Calculated properties

| Crystal | Symmetry | System | Method | Remark | Result |
|---|---|---|---|---|---|
| amorphous In-Ga-Zn-O (In:Ga:Zn = 3:2:1) | - | O atom (bonded to 3 In and 1 Zn; 3.91 Å from the defect) at an O vacancy holding one H (charge +1; as H on metal; the missing O was bonded to 1 In, 1 Ga and 2 Zn; nearest metals Ga at 1.9 Å, Zn at 2.3 Å, In at 2.5 Å, Zn at 2.6 Å and Ga at 3.2 Å) | r2SCAN | such values missed their lab check; a learned potential made the glass; includes a lasting rearrangement of the glass | C_Q(¹⁷O) -3.54 MHz; η (EFG) 0.46 |
| perovskite cell of 8 SrTiO3 units with co-substitution of 2 Sr by Ba and 2 Ti by Hf | - | one quasi-random cell, stress-free, space group Cc, pseudocubic axes a ≤ b ≤ c | PBEsol on r2SCAN+rVV10 geometries | not checked against measurements | average oxygen Born charge along a -3.02 e; mean oxygen dynamical effective charge along the b axis -3.02 e; mean cc component of the Born effective charge tensor of O -2.85 e |
| clean InAs(110) | - | reaction GaCl3(g) → GaCl2* + Cl* (dissociative adsorption; GaCl2 goes to the As atom and Cl to the In atom) at two bonded surface atoms (bare In and bare As), 1.57 nm² cell | ωB97M-V//r2SCAN+rVV10 | r2SCAN+rVV10 missed its lab check on barriers | activation energy with respect to the adsorbed reactant 0.81 eV; ETS relative to separated reactants -1.51 eV; backward reaction barrier 0.34 eV |
| CH3CH2OH(ad) → CH2CH2OH(ad) + H(ad) on Cp/Mo(110) (Cp precoverage 2.3 × 10¹⁴ cm⁻²) | - | 1.75 nm² cell | optB88-vdW//rev-vdW-DF2 | the same calculation in rev-vdW-DF2 missed its lab check on clean surfaces' barriers; any barrier to entering the layer is left out | apparent activation energy relative to the gas-phase reactant 0.02 eV |
| a-InGaZnO4 surface at a coverage of 6.9 OH/nm² | - | gain peak (mostly the O-H stretch of OH bonded to Ga and In) in the infrared difference spectrum (after less before, reacting groups only, field normal to the surface, 20 cm-1 line width) of the step O-H* + O-HfCl3* → (O)2HfCl2* + HCl (earlier: HfCl4 binds at O-H and loses Cl as HCl), 1.2 nm² cell | r2SCAN+rVV10 | such values missed their lab check in r2SCAN+rVV10; one small patch, and a learned potential made the glass; the product may have lower forms | harmonic normal-mode frequency 3800 cm⁻¹ |
| Cu_Al at the IrAl(110)/α-quartz SiO2(0001) coincidence interface with O-terminated SiO2 | - | one solute atom per 1.27 nm², matched at 10:6 surface cells, rotated by 0°, SiO2 strained by 1.4% and -0.6% | r2SCAN | not checked against measurements; an idealized interface, with no sites tried inside the SiO2; the partner has distorted; the host has moments that may be an artifact; the conductor would break within itself first; the fracture surfaces are metastable; the bare oxygen-rich face may have a lower form | energy to move a solute from a substitutional site in bulk IrAl to the IrAl fracture surface (negative if bound) -0.20 eV |
| [La(C4H5O6)(H2O)7]2+ in water | - | square antiprismatic, singlet, ligand bound by 1 carboxyl O, protonated at alcohol O ×2 and carboxyl O; ligand, in any protonation state: L-tartrate | B3LYP-D4/C-PCM with no outer waters | - | bond length r(La–O) to the ligand's carboxyl group 2.550 Å; d_min(La–OH2) 2.616 Å; maximum La–O(water) bond length 2.658 Å |
| bilayer with SnS2 below and PtSSe above, AbC AcB stacking, PtSSe layered S-Pt-Se from the bottom | - | sites lettered from the bottom, anions in capitals, strained to a common lattice | rev-vdW-DF2 with spin-orbit coupling | not checked against measurements | E_VBM − E_vac (top-side vacuum, k at 0.34 of Γ→K) -5.494 eV; fraction of the VBM probability density in layer 1 from the bottom 13 %; fraction of the VBM probability density in layer 2 from the bottom 87 %; CBM at M vs. vacuum (top surface) -4.705 eV; proportion of the conduction-band-edge state localised in layer 1 from the bottom 94 %; proportion of the conduction-band-edge state localised in layer 2 from the bottom 6 % |
| amorphous Al2O3 with 7.2 F per nm² | - | ligand transfer F* + SiCl(CH3)3 → Cl* + SiF(CH3)3, which hands Cl to a top Al atom (originally bonded to 2 O and 2 F), 1.11 nm² cell | transition-state theory on rev-vdW-DF2//r2SCAN+rVV10 | r2SCAN+rVV10 missed its lab check on barriers; one patch of a glass that a learned potential made; the barrier may be largely the molecule's release from another site; the surface is metastable, as it has a lower form | log10 of the reaction rate per free site (s⁻¹) from the gas at 1 Torr and 150 °C -3.4; log10 of the reaction rate per free site (s⁻¹) from the gas at 1 Torr and 250 °C -2.8; log10 of the reaction rate per free site (s⁻¹) from the gas at 1 Torr and 350 °C -2.3; log10(k/s⁻¹) from the adsorbed state at 150 °C 0.0; log10(k/s⁻¹) from the adsorbed state at 250 °C 2.2; log10(k/s⁻¹) from the adsorbed state at 350 °C 3.7 |
| single Pt adatom at a square-microfacet (A-type) step on the Ir(111) surface | - | - | transition-state theory on RPBE with r2SCAN+rVV10's prefactor | the same calculation in r2SCAN+rVV10 missed its lab check on barriers | hop-over (roll-over) step-descent rate per path at 25 °C 2.2e+07 s⁻¹; hop-over (roll-over) step-descent rate per path at 100 °C 2.1e+08 s⁻¹; hop-over (roll-over) step-descent rate per path at 250 °C 2.7e+09 s⁻¹; hop-over (roll-over) step-descent rate per path at 400 °C 1.1e+10 s⁻¹ |
| Mn_Ti–V_O defect complex at the 180° (100) domain wall in tetragonal PbTiO3 | - | with a and b clamped to SrTiO3, charge 0, defect at (0.5, 0.5, 0.5) and (0.5, 0.5, 0) of the non-polar parent's cell, one defect per 65 Å² of wall | PBEsol on r2SCAN+rVV10 geometries | not checked against measurements; one structure has almost no gap; the defect partly reverses its neighbours; the wall slides freely from some places | domain-wall binding energy of the defect (positive = bound) 0.084 eV |
| clean GaN(10-10) | - | ordered monolayer of C6H6O (R-OH → RO* + H*, R = phenyl, H* on a surface anion), 3.04 molecules per nm², 1 per cell | optB88-vdW on rev-vdW-DF2 geometries | this kind of calculation missed its lab check; such changes were mostly too negative | change in work function after coating, taken as the vacuum-level step with band bending neglected -0.88 eV |
| hydroxylated hexagonal La2O3(0001), with 10.0 OH per nm² | - | O atom (in C3H7AlO; bonded to C and Al) of the adsorbed product of the step O-H* + O-AlMe(OiPr)* → (O)2Al(OiPr)* + CH4 (earlier: AlMe2(OiPr) monomer binds at O-H and loses Me as CH4), coverage 0.83 per nm² | r2SCAN on r2SCAN+rVV10 geometries | one of several forms of this termination; the surface is metastable, as it has a lower form; the product may have lower forms | O Bader charge (ground state) -1.39 e |
| amorphous In2O3 | - | In atom (bonded to 5 O; 2.90 Å from the defect) at interstitial H (charge +1; as a hydroxyl; nearest metals In at 2.4 Å, In at 2.6 Å, In at 2.7 Å, In at 2.9 Å and In at 3.0 Å) | HSE06 on r2SCAN geometries | such values missed their lab check, which had only other elements; a learned potential made the glass; the sign means little, as η is near 1 | ¹¹⁵In quadrupole coupling C_Q (eQV_zz/h) -221 MHz |
| gas-phase dissociation LaH(NEtMe)2⁻ → La(NEtMe)2⁻ + H | - | - | ωB97M-V//ωB97X-D3(BJ) | not checked against measurements | energy of dissociation at 0 K 2.76 eV |
| gaseous IrCp(vtms)(CO) | - | name: carbonyl(cyclopentadienyl)(vinyltrimethylsilane)iridium | binary-encounter-Bethe (BEB) theory on G0W0 levels//ωB97X-D3(BJ) | not checked against measurements | rate coefficient for ionization by electron impact (Maxwell–Boltzmann distribution, k_BT_e = 2 eV) 1.8e-15 m³/s; rate coefficient for ionization by electron impact (Maxwell–Boltzmann distribution, k_BT_e = 3 eV) 1.2e-14 m³/s; rate coefficient for ionization by electron impact (Maxwell–Boltzmann distribution, k_BT_e = 5 eV) 6.6e-14 m³/s; rate coefficient for ionization by electron impact (Maxwell–Boltzmann distribution, k_BT_e = 10 eV) 3.1e-13 m³/s |
| the first transition state in the aqueous cleavage of the Si-H bond of SiH-H on an edge of a ten-atom cage cut from silicon and capped with H, as on a (100) face (a cluster model of silicon) by water (helped by NH3) | - | 3 further explicit waters, etchant at 1 mol/L, associative path; at this point: Si-O forms and H transfer | ωB97M-V/SMD//B3LYP-D4 | - | bond order (Wiberg) of the Si–H linkage to the departing fragment 0.94; intrinsic atomic orbital (IAO) charge on the Si center 0.36 e; leaving-hydrogen IAO charge -0.12 e; Wiberg index for the partially formed Si-O bond 0.15 |
| gas-phase oxidative-addition TS for Ir(CH2CHCH2)(CO)2 + CH4 → IrH(CH2CHCH2)(CH3)(CO)2 | - | singlet path | ωB97X-D3(BJ) | - | distance between the C and H atoms of the bond being broken 1.45 Å; C-H Mayer bond order (breaking bond) 0.46; forming Ir–C bond length 2.30 Å; MBO(Ir···C) for the bond being formed 0.47; forming Ir–H bond length 1.64 Å; MBO(Ir···H) for the bond being formed 0.52 |
| γ-InSe | - | Te_Se, on the 3a site with 3 In neighbours at a mean 2.65 Å | HSE06 | - | only stable charge state q 0.00 e |
| amorphous In-Ga-Zn oxide (In:Ga:Zn = 1:3:6) | - | Ga atom (bonded to 4 O; 2.71 Å from the defect) at interstitial H (charge +1; as a hydroxyl; nearest metals Zn at 2.3 Å, Zn at 2.4 Å, Ga at 2.5 Å, Zn at 2.6 Å and Ga at 2.7 Å) | HSE06 on r2SCAN geometries | such values missed their lab check; a learned potential made the glass | ⁷¹Ga quadrupolar coupling constant C_Q -9.1 MHz |
| Si2H6* dissociation to SiH3SiH2* + H* on the Ni/Si termination of NiSi(111), EtCp-precovered at 1.9 nm⁻² | - | 1.54 nm² cell | rev-vdW-DF2 | this method missed its lab check on clean surfaces' barriers; any barrier to entering the layer is left out | apparent activation energy relative to the gas-phase reactant -0.39 eV |
| Co_2 cluster on monolayer MoTe2 | - | lowest flat-lying form | r2SCAN+rVV10 | the flat form isn't level | shortest Co-Co internuclear distance in the cluster 2.34 Å; shortest adsorbate–Te(surface) distance 2.35 Å; cluster charge by Bader (QTAIM) partitioning 0.21 e; μ_spin(cluster), Hirshfeld 1.4 μB; binding energy of the cluster to the surface, relative to the free cluster in the same frozen geometry (positive if bound) 2.39 eV |
| amorphous In-Ga-Zn-O (In:Ga:Zn = 5:1:6) | - | O atom (bonded to 2 In and 2 Zn; 2.58 Å from the defect) at interstitial H (charge -1; as H on metal; nearest metals Zn at 1.6 Å, Zn at 1.9 Å, In at 2.0 Å, Zn at 2.2 Å and In at 3.4 Å) | r2SCAN | not checked against measurements; a learned potential made the glass; usually not the lowest form at this charge; without the cell's charged background, about 0.2 eV higher per unit of positive charge; with the core hole its sign may differ | O 1s binding energy shift without final-state effects, relative to the O average in the defect-free film -0.51 eV; ΔEB(O 1s, initial state) with respect to the same site in the defect-free cell -0.05 eV |
| aqueous-phase reaction of F⁻/NH4⁺ with the low-k OSG model cluster Si(CH3)2(OH)–OSiH3 that breaks the Si–O bond | - | 3 further explicit waters, etchant at 1 mol/L, its parts already together, associative path | ωB97M-V/SMD//B3LYP-D4 | this method missed its lab check | gas-phase electronic energy term in the Gibbs free energy barrier ΔG‡ at 25 °C -46.0 kJ/mol; implicit-solvent correction to the activation free energy at 25 °C 48.7 kJ/mol; ΔZPE‡ at 25 °C 12.2 kJ/mol; thermal enthalpy term in the activation free energy at 25 °C -2.9 kJ/mol; −TΔ‡S (25 °C) 61.3 kJ/mol |
| O vacancy with added 2 H near the interface of SiO2 on the polar faces of 4H-SiC | - | 5.0 Å into the amorphous SiO2 from interface 1, the Si face, (0001), of 4H-SiC against SiO2 | HSE06 | one site in one model; not checked against measurements | E_bind(2 H) referenced to free atoms, positive for binding, q = 0 for both initial and final states 6.00 eV; binding energy (positive if bound) relative to 2 free H atoms (Fermi level at the VBM of 4H-SiC) 6.00 eV; binding energy (positive if bound) relative to 2 free H atoms (Fermi level at mid-gap of 4H-SiC) 6.00 eV; binding energy (positive if bound) relative to 2 free H atoms (Fermi level at the CBM of 4H-SiC) 6.00 eV |
| the reaction Co(CO)3(NO)* → Co(CO)3* + NO* on Al/Co-terminated CoAl(110) precovered with 14.3 Al per nm² | - | 0.91 nm² cell | harmonic transition-state theory on RPBE//rev-vdW-DF2 | the surface itself rearranges; only an estimate, as no saddle converged; may be too fast, as any rise to the separated fragments isn't counted | log10 of the reactive uptake coefficient per gas-surface collision at T = 300 °C 0.0 |
| α-cristobalite SiO2(101) with 4.9 single silanols per nm², after adding 2.5 HF per nm² | - | one impact of a neutral 50 eV Ar atom, incident along the normal, on a line that passes 1.30 Å from O 1.1 Å below the top and 0.26 Å from Si 2.1 Å below the top, slab at 0 K, depths below the host's highest atom, negative above it | r2SCAN molecular dynamics | one trajectory, not a mean | ΔE_pot at 26.2 fs 11.52 eV; ΔE_pot at 32.1 fs 25.92 eV; ΔE_pot at 50.3 fs 25.03 eV; ΔE_pot at 128.3 fs 28.24 eV; ΔE_pot at 208.8 fs 20.88 eV; ΔE_pot at 262.2 fs 18.68 eV |
| HfO2 | Pca21 | C on O's site next to a vacancy of O, charge +1, spin 1/2, on the O site with 4 Hf at a mean 2.18 Å and the O site with 4 Hf at a mean 2.18 Å, about C1 symmetry, nucleus: Hf with 7 O at 2.02 to 2.25 Å, 4.45 Å from the atom with the most spin | r2SCAN on HSE06 geometries | this charge is never the stable one; the electron may be partly the host's own; the isotropic part lacks core polarization | Hf-177 isotropic HFCC 19.5 MHz; ¹⁷⁷Hf dipolar HFC A_dip (A∥ = A_iso + 2A_dip) 1.53 MHz |
| a free-standing (-111) film of 6 cation layers cut from monoclinic (P21/c) Hf0.5Zr0.5O2 | - | Hf and Zr in alternate planes, 2×1 cell, bare, doped with 1 Si for Hf per 88 Å² cell, dopants in the second cation layer | r2SCAN+rVV10 | this method missed its lab check | segregation energy, E(Si at this site) − E(Si at slab center) -0.049 eV per Si |
| Zn diffusion along the symmetrical [1-10] tilt boundary (Σ = 3, (111) boundary plane) in face-centred cubic Cu | - | - | RPBE | the same calculation in r2SCAN missed its lab check | energy of substitutional Zn relative to the lowest-energy Zn configuration there 0.00 eV; relative energy of the substitutional Zn–vacancy pair on Cu sites, referenced to the most stable Zn state there 0.94 eV |
| 4H-SiC | - | B_C-Cl_C associate, 4H polytype, charge +1, spin 1/2, on the hexagonal site of C and the quasi-cubic site of C, about Cs symmetry, nucleus: Cl with 4 Si at 2.24 to 2.49 Å, part of the defect, 2.49 Å from the atom with the most spin | PBEsol on HSE06 geometries | the isotropic part lacks core polarization; in a test radical the isotropic part was over 25% off the all-electron value | ³⁵Cl isotropic hyperfine coupling constant 59.9 MHz; ³⁵Cl dipolar hyperfine constant T (A∥ = a_iso + 2T) 1.09 MHz |
| interstitial Cu near the interface of amorphous HfO2 on amorphous InGaZn4O7 | - | 1.7 Å into the amorphous InGaZn4O7 from interface 2, bonded to 4 O at charge +3, bonded to 3 O + 2 Zn at charge +1 | TASK | one site in one model; the glass itself may hold the carrier; includes a wider rearrangement of the stack; the defect moves or rebonds away from this site; its depth differs with its charge | trap energy ET − EV for the +3/+2 transition, with respect to the a-InGaZn4O7 valence band 0.01 eV; trap energy ET − EV for the +2/+1 transition, with respect to the a-InGaZn4O7 valence band 1.69 eV |